Simulation summary

Calculations on a neutral arsenic-on-aluminum antisite (next to 2 As and 2 Sb) in Al2In2AsSb3 (space group Pmm2, no. 25) (32-atom supercell, referenced to the pure elements) with DFT (PBE) yield an E_f of 1.29 eV.
With DFT (PBEsol), we obtain for a neutral aluminum-on-copper antisite (site 2 of 3) in Al8Cu3Pt (space group C222, no. 21) (36-atom supercell, referenced to the pure elements) an E_f of 0.77 eV.
Calculations on a neutral boron interstitial in Ni2B (space group I4/mcm, no. 140) (24-atom cell, Ni-rich growth conditions) with optB86b-vdW (remark: doubtful: it includes the strain energy of another functional's geometry) yield an E_f of 3.32 eV.
With DFT (PBEsol), we obtain for a neutral Al vacancy in wurtzite AlP (space group P63mc) (36-atom cell, Al-rich) (remark: doubtful) an E_f of 5.03 eV.
With WC, we obtain for a neutral nitrogen vacancy (site 4 of 4) in GeSi2N4 (space group Cc, no. 9) (28-atom supercell, referenced to the pure elements) (remark: doubtful: it includes the strain energy of another functional's geometry) an E_f of 5.07 eV.
Calculations on a neutral selenium vacancy in ordered CdS0.5Se0.5 (space group P-4m2, no. 115) (32-atom supercell, referenced to the pure elements) with PET-OMat-S+D3(BJ) (machine-learned potential) yield an E_f of 2.71 eV.
Calculations on a neutral Ge-on-Si antisite (next to 1 Ge, 4 Si and 5 W) in W2GeSi3 (space group Cmmm) (24-atom cell, from the pure elements) with r²SCAN+D3(BJ)+SOC (remark: doubtful: it includes the strain energy of another functional's geometry) yield an E_f of 0.71 eV.
With DFT (PBE), we obtain for a neutral nickel-on-tellurium antisite in 1T-NiTe2 (27-atom cell, Ni-rich growth conditions) an E_f of 1.18 eV.
Calculations on a neutral Ge vacancy in Ge2N2O (space group Cm) (30-atom cell, from the pure elements) with DFT (PBEsol) yield an E_f of 10.26 eV.
With DFT (PBE), we obtain for a neutral Si vacancy in LaRu2Si2 (space group I4/mmm) (25-atom cell, from the pure elements) (remark: doubtful: it includes the strain energy of another functional's geometry) an E_f of 4.28 eV.
With PBEsol+D3, we obtain for a neutral N vacancy (site 1 of 4) in In3GaN4 (space group R3m) (32-atom cell, from the pure elements) (remark: doubtful: it includes the strain energy of another functional's geometry) an E_f of 1.76 eV.
Calculations on a neutral Si vacancy (next to 2 C) in Si2C (space group Imm2) (30-atom cell, Si-rich) with AM05 (remark: doubtful: it includes the strain energy of another functional's geometry) yield an E_f of 0.74 eV.
Calculations on a neutral palladium-on-platinum antisite (site 1 of 2) in NiPd2PtSi4 (space group Pm, no. 6) (32-atom supercell, referenced to the pure elements) with PET-OMAD-S (machine-learned potential) yield an E_f of 0.27 eV.
With DFT (PBE), we obtain for neutral hydrogen in an interstitial position in Sn2GeSi3N8 (space group Pm, no. 6) (28-atom supercell, referenced to the pure elements) an E_f of 0.44 eV.
With rev-vdW-DF2, we obtain for a neutral tellurium interstitial in 2H-MoTe2 (24-atom cell, Te-rich growth conditions) (remark: doubtful: the cells may differ in a second way, such as a distortion that only some of them made, so their differences needn't come from the stated change) an E_f of 2.86 eV.
Calculations on a neutral H interstitial in rutile VO2 (space group P42/mnm) (24-atom cell, O-rich) with DFT (PBE) yield an E_f of -0.31 eV.